First-principles data

B2 MgTl
functional: r2SCAN+rVV10
minimum principal-axis plasma energy ħω_p,min: 9.56 eV
flat-surface absorptance averaged over the solar spectrum: 14 %
quasi-static Q_LSPR (−ε_1/ε_2) at 532 nm: 0.00
reflectance (532 nm): 32 %
light transmittance τ_v of a layer of thickness 10 nm under daylight illumination: 52 %
polarised reflectance contrast ΔR at 532 nm: 0 points

Hf6NiSb2 (P-62m)
functional: r2SCAN
rms group velocity of electrons at the Fermi energy: 3.95 10⁵ m/s

SrHgPb (P63mc)
functional: r2SCAN
enthalpy of formation: -0.6 eV per atom

potassium calcium iodide (KCaI₃) (Cmcm, orthorhombic)
functional: r2SCAN+rVV10
calculated direct band gap: 4.10 eV

KB₂F₇ (P1, triclinic)
functional: r2SCAN+rVV10
volume per atom: 13 Å³ per atom

ScTc (Pm-3m, cubic)
functional: r2SCAN
calculated electronic band gap: 0.0 eV

LiAlSiS₄ (I-4, tetragonal)
functional: PBEsol
max. longitudinal piezoelectric e coefficient: 0.15 C/m²
maximum d_33 over all orientations: 4.7 pC/N
largest longitudinal piezoelectric voltage constant (g_33,max): 72.5 mV m/N
maximum shear piezoelectric coefficient over all crystal orientations: 11.1 pC/N
d_h: 0.0 pC/N
maximum thickness-extensional electromechanical coupling coefficient k_t²: 0.5 %

Au₃TaTe₄ (P-43m, cubic)
functional: r2SCAN+rVV10
frequency of the lowest Γ-point optical mode: 33 cm⁻¹
highest vibrational frequency: 192 cm⁻¹

CaWN3 (P1)
functional: at 0 K, PBEsol
maximum clamped Pockels coefficient r^S: 42.11 pm/V
largest product of refractive index cubed and clamped Pockels coefficient: 1504.8 pm/V
largest clamped electro-optic figure of merit n³r/ε with ε along the field: 53.26 pm/V

TlGeI₂Cl (Cmc2₁, orthorhombic)
functional: HSE06
calculated direct band gap: 2.90 eV

K₃ScCl₆ (P2₁/c, monoclinic)
functional: HSE06
calculated electronic band gap: 5.5 eV

lead tellurite (PbTeO₃) (R3m, rhombohedral)
functional: r2SCANh
total magnetic moment per atom: 0.0 μB/atom

CaY₂Se₄ (P2/m, monoclinic)
functional: r2SCAN+rVV10
crystallographic density D_x: 4.53 g cm⁻³
energy relative to competing phases: 17 meV atom⁻¹
crystal binding energy relative to isolated atoms: 5.32 eV per atom
expt.: CaY2Se4 (Yb3Se4 type): density = 4.47 g/cm³ (X-ray)

Zr₄InC₂S (P-6m2, hexagonal)
functional: phonons alone in r2SCAN, at 300 K
electronic mean free path ℓ at T = 300 K calculated with r²SCAN: 16.6 nm

SrCd₄ (I4/mmm, tetragonal)
functional: PBEsol
volume per atom: 26 Å³ per atom

CsBa₂SnS₄Cl (P2₁/c, monoclinic)
functional: r2SCAN
ε_∞: 4.16